Computed values

r2SCAN+rVV10 predicts that the reaction MoO2Cl2 → MoO2Cl* + Cl* at a full inhibitor layer of butanethiol (bound by BuSH + OH* → C4H9S* + H2O; 3.8 per nm²) on hydroxyl-covered (-111) face of monoclinic-phase HfO2 with 2.3 singly coordinated and 2.3 bridging OH species per nm² (1.31 nm² surface unit cell) (remark: not checked against measurements; the top may be a constrained point on the way into the layer; the top of the way in, as none of the reaction's own was located) has an ETS − E(separated reactants) of -0.39 eV.
transition-state theory on optB88-vdW//r2SCAN+rVV10 gives the reaction Ru(cymene)(chd·H)* + H2 → RuH(cymene)* + chd·H2 on amorphous SiO2 with 4.1 OH per nm², carrying the product of O-H* + Ru(cymene)(chd) → O-Ru(cymene)(chd·H)* (1.45 nm² cell, gas at 10 Pa) (remark: not checked against measurements; a higher saddle may lie on the way; a lower path may exist; a structure isn't fully relaxed; one patch of a glass that a learned potential made; the precursor's own reaction is doubtful; the slab has a lower form; with estimated vibrations) a base-10 logarithm of the per-site net rate in s⁻¹ at 150 °C, assuming no competing reactions of -12.6, a base-10 logarithm of the per-site net rate in s⁻¹ at 250 °C, assuming no competing reactions of -9.7, a base-10 logarithm of the per-site net rate in s⁻¹ at 350 °C, assuming no competing reactions of -7.7 and a base-10 logarithm of the per-site net rate in s⁻¹ at 450 °C, assuming no competing reactions of -6.2.
r2SCAN+rVV10 gives the reaction WOCl4 → WOCl3* + Cl* at a full inhibitor layer of butanethiol (bound by BuSH → C4H9S* + ½ H2; 5.6 per nm²), less one molecule per cell, on bare TiN(100) surface (1.78 nm² surface unit cell) (remark: other bonds change too; the inhibitors move aside, over an unknown barrier; the reference layer relaxed to a lower form) a transition-state Bader charge of the reacting W atom of 2.19 e and a transition-state Bader charge of the reacting Cl atom of -0.64 e.